RhRu2YB2 (space group Cmmm, no. 65)
functional: r2SCAN
total magnetic moment per atom: 0.00 μ_B/atom

Li2MgS2 (space group P-3m1)
functional: r2SCAN
total magnetic moment per atom: 0.00 μ_B/atom

Zr2Se3S (space group Pm)
functional: HSE06+D3
ΔEf: -1.59 eV/atom

LuOI (space group Cmcm)
functional: HSE06
calculated band-gap energy: 4.32 eV